r2SCAN on r2SCAN+rVV10 geometries run on free-standing HfO2 slab (parent phase: antipolar orthorhombic Pbca, orientation: (001), cation layers: 6), indexed on a 10.0 × 5.2 × 5.0 Å cell, bare, doped with 2 N for O and 1 O vacancy per 52 Å² cell, dopants in the middle layers (remark: not checked against measurements; includes a rearrangement of a face) finished: reaction energy for N doping by NH3 with H2O given off = 3.220 eV per N, magnitude of the dopant-induced change in the vacuum potential step across the slab = 2.31 eV
RPBE//rev-vdW-DF2 run on reaction MoO2(acac)2(g) + 4 HCOOH(g) → Mo(s) + 11 HCHO(g) + 3 CO(g), acac: acetylacetonate (remark: this method missed its lab check, putting depositions too far uphill) finished: electronic reaction energy ΔEr = 13.41 eV, reaction Gibbs energy at 200 °C with all gaseous species at partial pressures of 1 bar = 5.39 eV, reaction Gibbs energy at 300 °C with all gaseous species at partial pressures of 1 bar = 3.96 eV, reaction Gibbs energy at 400 °C with all gaseous species at partial pressures of 1 bar = 2.54 eV